Relaxed structures from a DFT study of the reaction TiCl4 → TiCl3* + Cl* (dissociative adsorption) on bare Ni(111)

They can include metastable forms and reference structures, such as a clean host or a free molecule. Learned potentials proposed many of the starting structures, and made any amorphous part.

A slab (Cl4Ni64Ti, net moment 49.6 μB), relaxed in r2SCAN+rVV10 with the first 32 atoms held:
69
Lattice="9.8011 0 0 -4.9006 8.488 0 0 0 25" pbc="T T F"
Ni 0 1.415 6
Ni 2.45 1.415 6
Ni 4.901 1.415 6
Ni 7.351 1.415 6
Ni -1.225 3.537 6
Ni 1.225 3.537 6
Ni 3.675 3.537 6
Ni 6.126 3.537 6
Ni -2.45 5.659 6
Ni 0 5.659 6
Ni 2.45 5.659 6
Ni 4.901 5.659 6
Ni -3.675 7.781 6
Ni -1.225 7.781 6
Ni 1.225 7.781 6
Ni 3.675 7.781 6
Ni 1.225 0.707 8.001
Ni 3.675 0.707 8.001
Ni 6.126 0.707 8.001
Ni 8.576 0.707 8.001
Ni 0 2.829 8.001
Ni 2.45 2.829 8.001
Ni 4.901 2.829 8.001
Ni 7.351 2.829 8.001
Ni -1.225 4.951 8.001
Ni 1.225 4.951 8.001
Ni 3.675 4.951 8.001
Ni 6.126 4.951 8.001
Ni -2.45 7.073 8.001
Ni 0 7.073 8.001
Ni 2.45 7.073 8.001
Ni 4.901 7.073 8.001
Ni 2.434 0.002 10.044
Ni 4.907 0.002 9.987
Ni 7.379 0.003 10.043
Ni 1.255 2.135 9.978
Ni 3.674 2.107 10.015
Ni 6.14 2.108 10.012
Ni 8.559 2.135 9.98
Ni -2.429 4.235 10.01
Ni 0.008 4.239 9.988
Ni 2.444 4.236 10.008
Ni 4.907 4.244 9.995
Ni -3.667 6.369 9.981
Ni -1.219 6.369 9.983
Ni 1.232 6.37 9.985
Ni 3.679 6.369 9.981
Ni 4.905 8.474 9.953
Ni 0.01 1.416 11.809
Ni 4.909 1.414 11.971
Ni 3.695 3.545 11.978
Ni 6.121 3.546 11.976
Ni -1.225 3.574 12.025
Ni 1.24 3.572 12.027
Ni 4.909 5.619 11.958
Ni -2.438 5.663 11.951
Ni 0.008 5.704 11.957
Ni 2.453 5.66 11.954
Ni -3.662 7.761 12.019
Ni -1.205 7.779 11.977
Ni 1.223 7.778 11.979
Ni 3.678 7.761 12.023
Ni 2.474 1.418 12.124
Ni 7.344 1.419 12.122
Ti 0.001 1.392 13.908
Cl 0.002 3.811 14.12
Cl 4.9 7.45 14.104
Cl 2.296 1.401 14.472
Cl 7.504 1.403 14.467

A slab (Cl4Ni64Ti, net moment 49.6 μB), relaxed in r2SCAN+rVV10 with the first 32 atoms held:
69
Lattice="9.8011 0 0 -4.9006 8.488 0 0 0 25" pbc="T T F"
Ni 0 1.415 6
Ni 2.45 1.415 6
Ni 4.901 1.415 6
Ni 7.351 1.415 6
Ni -1.225 3.537 6
Ni 1.225 3.537 6
Ni 3.675 3.537 6
Ni 6.126 3.537 6
Ni -2.45 5.659 6
Ni 0 5.659 6
Ni 2.45 5.659 6
Ni 4.901 5.659 6
Ni -3.675 7.781 6
Ni -1.225 7.781 6
Ni 1.225 7.781 6
Ni 3.675 7.781 6
Ni 1.225 0.707 8.001
Ni 3.675 0.707 8.001
Ni 6.126 0.707 8.001
Ni 8.576 0.707 8.001
Ni 0 2.829 8.001
Ni 2.45 2.829 8.001
Ni 4.901 2.829 8.001
Ni 7.351 2.829 8.001
Ni -1.225 4.951 8.001
Ni 1.225 4.951 8.001
Ni 3.675 4.951 8.001
Ni 6.126 4.951 8.001
Ni -2.45 7.073 8.001
Ni 0 7.073 8.001
Ni 2.45 7.073 8.001
Ni 4.901 7.073 8.001
Ni 2.468 0.004 9.952
Ni 9.784 0.011 9.98
Ni -1.203 2.12 10.013
Ni 1.239 2.099 10.044
Ni 3.677 2.12 9.98
Ni 6.132 2.119 9.995
Ni 0.004 4.24 9.987
Ni 2.453 4.238 9.984
Ni -2.436 4.255 10.015
Ni 4.907 4.256 10.009
Ni 6.131 6.335 9.978
Ni -1.233 6.381 10.045
Ni 1.227 6.362 9.983
Ni 3.685 6.365 9.987
Ni 0.004 8.481 9.981
Ni 2.47 8.478 10.009
Ni -3.667 7.775 11.807
Ni 2.474 1.426 12.02
Ni 4.944 1.432 11.957
Ni 7.346 1.419 11.977
Ni -1.215 3.534 11.972
Ni 1.23 3.543 11.979
Ni 3.68 3.536 11.953
Ni 6.134 3.519 11.979
Ni 0.016 5.647 11.978
Ni 2.419 5.633 11.957
Ni 4.882 5.631 12.026
Ni -1.197 7.784 12.022
Ni 1.234 7.772 11.951
Ni 3.649 7.765 12.025
Ni 0 1.423 12.125
Ni -2.437 5.64 12.125
Ti -3.649 7.788 13.906
Cl 3.357 0.514 14.102
Cl 4.059 6.577 14.12
Cl 0.1 1.284 14.472
Cl -2.503 5.799 14.471

A slab (Cl4Ni64Ti, net moment 49.6 μB), relaxed in r2SCAN+rVV10 with the first 32 atoms held:
69
Lattice="9.8011 0 0 -4.9006 8.488 0 0 0 25" pbc="T T F"
Ni 0 1.415 6
Ni 2.45 1.415 6
Ni 4.901 1.415 6
Ni 7.351 1.415 6
Ni -1.225 3.537 6
Ni 1.225 3.537 6
Ni 3.675 3.537 6
Ni 6.126 3.537 6
Ni -2.45 5.659 6
Ni 0 5.659 6
Ni 2.45 5.659 6
Ni 4.901 5.659 6
Ni -3.675 7.781 6
Ni -1.225 7.781 6
Ni 1.225 7.781 6
Ni 3.675 7.781 6
Ni 1.225 0.707 8.001
Ni 3.675 0.707 8.001
Ni 6.126 0.707 8.001
Ni 8.576 0.707 8.001
Ni 0 2.829 8.001
Ni 2.45 2.829 8.001
Ni 4.901 2.829 8.001
Ni 7.351 2.829 8.001
Ni -1.225 4.951 8.001
Ni 1.225 4.951 8.001
Ni 3.675 4.951 8.001
Ni 6.126 4.951 8.001
Ni -2.45 7.073 8.001
Ni 0 7.073 8.001
Ni 2.45 7.073 8.001
Ni 4.901 7.073 8.001
Ni 0.026 0.001 10.043
Ni 4.882 0.001 10.045
Ni 7.355 0 9.987
Ni -1.213 2.105 10.013
Ni 1.206 2.133 9.98
Ni 3.703 2.134 9.978
Ni 6.122 2.105 10.015
Ni -2.446 4.242 9.995
Ni 0.018 4.233 10.01
Ni 2.455 4.237 9.987
Ni 4.892 4.234 10.01
Ni -3.674 6.367 9.981
Ni -1.219 6.367 9.981
Ni 1.229 6.367 9.983
Ni 3.681 6.368 9.984
Ni -2.447 8.472 9.952
Ni 2.457 1.413 11.808
Ni 7.355 1.41 11.972
Ni -1.234 3.541 11.977
Ni 6.143 3.541 11.979
Ni 1.224 3.57 12.027
Ni 3.688 3.57 12.025
Ni -2.446 5.615 11.958
Ni 0.009 5.658 11.951
Ni 2.454 5.701 11.956
Ni 4.9 5.658 11.954
Ni -3.676 7.757 12.021
Ni -1.216 7.757 12.02
Ni 1.24 7.775 11.978
Ni 3.669 7.775 11.979
Ni -0.01 1.414 12.124
Ni 4.92 1.415 12.125
Ti 2.45 1.386 13.906
Cl 2.45 3.805 14.12
Cl -2.448 7.445 14.102
Cl 0.155 1.391 14.47
Cl 4.745 1.392 14.472

A slab (Cl4Ni64Ti, net moment 49.6 μB), relaxed in r2SCAN+rVV10 with the first 32 atoms held:
69
Lattice="9.8011 0 0 -4.9006 8.488 0 0 0 25" pbc="T T F"
Ni 0 1.415 6
Ni 2.45 1.415 6
Ni 4.901 1.415 6
Ni 7.351 1.415 6
Ni -1.225 3.537 6
Ni 1.225 3.537 6
Ni 3.675 3.537 6
Ni 6.126 3.537 6
Ni -2.45 5.659 6
Ni 0 5.659 6
Ni 2.45 5.659 6
Ni 4.901 5.659 6
Ni -3.675 7.781 6
Ni -1.225 7.781 6
Ni 1.225 7.781 6
Ni 3.675 7.781 6
Ni 1.225 0.707 8.001
Ni 3.675 0.707 8.001
Ni 6.126 0.707 8.001
Ni 8.576 0.707 8.001
Ni 0 2.829 8.001
Ni 2.45 2.829 8.001
Ni 4.901 2.829 8.001
Ni 7.351 2.829 8.001
Ni -1.225 4.951 8.001
Ni 1.225 4.951 8.001
Ni 3.675 4.951 8.001
Ni 6.126 4.951 8.001
Ni -2.45 7.073 8.001
Ni 0 7.073 8.001
Ni 2.45 7.073 8.001
Ni 4.901 7.073 8.001
Ni 2.477 -0.001 10.044
Ni 7.334 -0.001 10.045
Ni 1.238 2.104 10.013
Ni 3.657 2.132 9.981
Ni 6.154 2.132 9.979
Ni 8.573 2.104 10.015
Ni 0.005 4.24 9.997
Ni 2.469 4.231 10.01
Ni 4.906 4.236 9.988
Ni 7.343 4.232 10.011
Ni -3.669 6.367 9.985
Ni -1.223 6.365 9.981
Ni 1.233 6.366 9.982
Ni 3.681 6.366 9.983
Ni -4.895 8.487 9.988
Ni 0.005 8.471 9.953
Ni 4.909 1.41 11.809
Ni 0.007 1.408 11.973
Ni -1.206 3.538 11.981
Ni 1.219 3.539 11.978
Ni 3.677 3.567 12.027
Ni 6.14 3.566 12.026
Ni 0.006 5.613 11.958
Ni -2.448 5.654 11.955
Ni 2.462 5.656 11.951
Ni 4.908 5.699 11.957
Ni -3.679 7.773 11.98
Ni -1.224 7.754 12.021
Ni 1.236 7.755 12.021
Ni 3.693 7.773 11.978
Ni 2.442 1.411 12.125
Ni 7.373 1.412 12.126
Ti 4.905 1.384 13.908
Cl 4.905 3.802 14.122
Cl 0.003 7.441 14.103
Cl 2.61 1.389 14.471
Cl 7.199 1.389 14.472

A slab (Cl4Ni64Ti, net moment 49.5 μB), relaxed in r2SCAN+rVV10 with the first 32 atoms held:
69
Lattice="9.8011 0 0 -4.9006 8.488 0 0 0 25" pbc="T T F"
Ni 0 1.415 6
Ni 2.45 1.415 6
Ni 4.901 1.415 6
Ni 7.351 1.415 6
Ni -1.225 3.537 6
Ni 1.225 3.537 6
Ni 3.675 3.537 6
Ni 6.126 3.537 6
Ni -2.45 5.659 6
Ni 0 5.659 6
Ni 2.45 5.659 6
Ni 4.901 5.659 6
Ni -3.675 7.781 6
Ni -1.225 7.781 6
Ni 1.225 7.781 6
Ni 3.675 7.781 6
Ni 1.225 0.707 8.001
Ni 3.675 0.707 8.001
Ni 6.126 0.707 8.001
Ni 8.576 0.707 8.001
Ni 0 2.829 8.001
Ni 2.45 2.829 8.001
Ni 4.901 2.829 8.001
Ni 7.351 2.829 8.001
Ni -1.225 4.951 8.001
Ni 1.225 4.951 8.001
Ni 3.675 4.951 8.001
Ni 6.126 4.951 8.001
Ni -2.45 7.073 8.001
Ni 0 7.073 8.001
Ni 2.45 7.073 8.001
Ni 4.901 7.073 8.001
Ni 0.005 0.024 10.02
Ni 7.353 0.012 10.005
Ni 1.228 2.123 9.983
Ni 3.661 2.129 9.968
Ni 6.149 2.128 9.969
Ni 8.577 2.117 10.026
Ni -2.426 4.23 10.016
Ni 0.006 4.236 9.986
Ni 2.453 4.228 10.037
Ni 4.897 4.23 10.005
Ni -3.668 6.364 9.979
Ni -1.219 6.372 10.015
Ni 1.232 6.36 9.979
Ni 3.683 6.364 9.98
Ni -2.433 8.487 10.009
Ni 0.005 8.466 9.973
Ni 4.907 1.412 11.848
Ni 2.466 1.398 11.936
Ni 0.012 1.374 12.02
Ni -1.239 3.563 12.021
Ni 1.264 3.564 11.998
Ni 6.142 3.552 11.952
Ni -2.459 5.663 11.971
Ni 0.014 5.682 11.956
Ni 2.472 5.675 11.967
Ni 4.914 5.667 11.968
Ni -3.68 7.76 11.971
Ni 1.239 7.751 11.955
Ni 3.688 7.759 11.973
Ni 7.325 1.386 12.099
Ni 3.694 3.542 12.12
Ni -1.225 7.771 12.128
Cl 0.068 2.86 13.791
Ti 4.802 1.354 13.958
Cl 3.806 3.319 14.546
Cl -1.247 7.956 14.543
Cl 6.983 1.222 14.581

A slab (Cl4Ni64Ti, net moment 48.7 μB), relaxed in r2SCAN+rVV10 with the first 32 atoms held:
69
Lattice="9.8011 0 0 -4.9006 8.488 0 0 0 25" pbc="T T F"
Ni 0 1.415 6
Ni 2.45 1.415 6
Ni 4.901 1.415 6
Ni 7.351 1.415 6
Ni -1.225 3.537 6
Ni 1.225 3.537 6
Ni 3.675 3.537 6
Ni 6.126 3.537 6
Ni -2.45 5.659 6
Ni 0 5.659 6
Ni 2.45 5.659 6
Ni 4.901 5.659 6
Ni -3.675 7.781 6
Ni -1.225 7.781 6
Ni 1.225 7.781 6
Ni 3.675 7.781 6
Ni 1.225 0.707 8.001
Ni 3.675 0.707 8.001
Ni 6.126 0.707 8.001
Ni 8.576 0.707 8.001
Ni 0 2.829 8.001
Ni 2.45 2.829 8.001
Ni 4.901 2.829 8.001
Ni 7.351 2.829 8.001
Ni -1.225 4.951 8.001
Ni 1.225 4.951 8.001
Ni 3.675 4.951 8.001
Ni 6.126 4.951 8.001
Ni -2.45 7.073 8.001
Ni 0 7.073 8.001
Ni 2.45 7.073 8.001
Ni 4.901 7.073 8.001
Ni 6.131 2.126 9.938
Ni 0.003 0.002 9.987
Ni 2.455 0.003 9.988
Ni -1.193 2.119 10.009
Ni 1.23 2.114 9.997
Ni 3.652 2.12 10.009
Ni -2.437 4.232 9.984
Ni -0.004 4.23 10.027
Ni 2.464 4.23 10.025
Ni 4.897 4.232 9.986
Ni -3.671 6.377 10.012
Ni -1.217 6.365 9.993
Ni 1.229 6.372 10.029
Ni 3.677 6.365 9.993
Ni 0.012 8.479 9.99
Ni 2.447 8.48 9.993
Ni 4.918 1.413 11.905
Ni 7.346 1.413 11.909
Ni 6.133 3.556 11.914
Ni -0.026 1.414 12.005
Ni 2.489 1.415 12.007
Ni 1.231 3.563 11.973
Ni 0.001 5.649 11.994
Ni 2.459 5.649 11.993
Ni -2.441 5.662 11.961
Ni 4.901 5.662 11.963
Ni -3.67 7.736 12.014
Ni -1.195 7.754 11.954
Ni 3.656 7.753 11.956
Ni -1.239 3.528 12.108
Ni 3.7 3.529 12.11
Ni 1.23 7.772 12.142
Cl 1.234 0.708 13.794
Ti 6.129 1.715 13.888
Cl 4.332 3.168 14.396
Cl 7.934 3.164 14.39
Cl 1.212 8.045 14.638

A slab (Cl4Ni64Ti, net moment 49.4 μB), relaxed in r2SCAN+rVV10 with the first 32 atoms held:
69
Lattice="9.8011 0 0 -4.9006 8.488 0 0 0 25" pbc="T T F"
Ni 0 1.415 6
Ni 2.45 1.415 6
Ni 4.901 1.415 6
Ni 7.351 1.415 6
Ni -1.225 3.537 6
Ni 1.225 3.537 6
Ni 3.675 3.537 6
Ni 6.126 3.537 6
Ni -2.45 5.659 6
Ni 0 5.659 6
Ni 2.45 5.659 6
Ni 4.901 5.659 6
Ni -3.675 7.781 6
Ni -1.225 7.781 6
Ni 1.225 7.781 6
Ni 3.675 7.781 6
Ni 1.225 0.707 8.001
Ni 3.675 0.707 8.001
Ni 6.126 0.707 8.001
Ni 8.576 0.707 8.001
Ni 0 2.829 8.001
Ni 2.45 2.829 8.001
Ni 4.901 2.829 8.001
Ni 7.351 2.829 8.001
Ni -1.225 4.951 8.001
Ni 1.225 4.951 8.001
Ni 3.675 4.951 8.001
Ni 6.126 4.951 8.001
Ni -2.45 7.073 8.001
Ni 0 7.073 8.001
Ni 2.45 7.073 8.001
Ni 4.901 7.073 8.001
Ni 0.018 0.01 10.01
Ni 3.675 2.11 9.99
Ni 6.118 2.111 10.034
Ni 8.586 2.097 9.954
Ni 0.014 4.246 9.957
Ni 2.45 4.233 9.98
Ni 4.905 4.237 9.982
Ni 7.341 4.255 9.957
Ni -3.653 6.367 10.005
Ni 1.222 6.362 9.979
Ni 3.675 6.359 10.004
Ni -2.44 8.487 9.995
Ni -0.006 8.483 9.992
Ni 2.452 8.484 9.982
Ni 1.233 2.126 10.084
Ni -1.213 6.362 10.084
Ni -1.236 3.517 11.832
Ni 3.706 3.56 11.943
Ni 1.268 7.78 11.943
Ni 2.438 1.422 12.032
Ni 4.939 1.427 12.026
Ni 7.353 1.402 11.974
Ni 1.253 3.531 12.024
Ni 6.126 3.528 11.976
Ni 0.021 5.668 12.027
Ni 2.493 5.674 11.963
Ni 4.903 5.658 11.973
Ni -1.215 7.748 12.036
Ni -3.694 7.758 11.966
Ni 3.684 7.767 11.975
Ni -0.006 1.404 12.116
Ni -2.452 5.642 12.113
Cl 3.683 0.701 13.829
Ti -0.946 3.699 13.905
Cl 1.051 4.858 14.178
Cl -0.547 1.551 14.579
Cl -2.62 5.093 14.587

A slab (Cl4Ni64Ti, net moment 49.5 μB), relaxed in r2SCAN+rVV10 with the first 32 atoms held:
69
Lattice="9.8011 0 0 -4.9006 8.488 0 0 0 25" pbc="T T F"
Ni 0 1.415 6
Ni 2.45 1.415 6
Ni 4.901 1.415 6
Ni 7.351 1.415 6
Ni -1.225 3.537 6
Ni 1.225 3.537 6
Ni 3.675 3.537 6
Ni 6.126 3.537 6
Ni -2.45 5.659 6
Ni 0 5.659 6
Ni 2.45 5.659 6
Ni 4.901 5.659 6
Ni -3.675 7.781 6
Ni -1.225 7.781 6
Ni 1.225 7.781 6
Ni 3.675 7.781 6
Ni 1.225 0.707 8.001
Ni 3.675 0.707 8.001
Ni 6.126 0.707 8.001
Ni 8.576 0.707 8.001
Ni 0 2.829 8.001
Ni 2.45 2.829 8.001
Ni 4.901 2.829 8.001
Ni 7.351 2.829 8.001
Ni -1.225 4.951 8.001
Ni 1.225 4.951 8.001
Ni 3.675 4.951 8.001
Ni 6.126 4.951 8.001
Ni -2.45 7.073 8.001
Ni 0 7.073 8.001
Ni 2.45 7.073 8.001
Ni 4.901 7.073 8.001
Ni 0.015 0.008 10.039
Ni 2.435 0.01 9.969
Ni 4.921 0.007 9.973
Ni -1.217 2.122 9.986
Ni 1.225 2.121 9.984
Ni 3.684 2.108 10.011
Ni 6.122 2.113 10.016
Ni -2.427 4.231 10.016
Ni 0.004 4.246 10.027
Ni 2.431 4.229 10.019
Ni 4.906 4.24 9.979
Ni -1.22 6.344 9.969
Ni -3.666 6.377 10.006
Ni 1.215 6.359 10.005
Ni 3.681 6.362 9.98
Ni 2.458 8.486 9.979
Ni -1.221 7.778 11.849
Ni 2.471 1.411 11.936
Ni -0.005 1.37 11.998
Ni 7.337 1.392 11.957
Ni -1.256 3.537 12.022
Ni 1.266 3.549 12.021
Ni 6.118 3.543 11.971
Ni 3.69 3.553 11.971
Ni -2.456 5.639 11.952
Ni 4.899 5.645 11.967
Ni 2.475 5.661 11.972
Ni 1.254 7.785 11.955
Ni 3.67 7.756 11.968
Ni 4.906 1.421 12.13
Ni 0.011 5.696 12.097
Ni -3.673 7.763 12.122
Cl 0.006 2.757 13.792
Ti -1.227 7.899 13.96
Cl 4.731 1.352 14.54
Cl -3.429 7.778 14.548
Cl -0.026 6.078 14.586
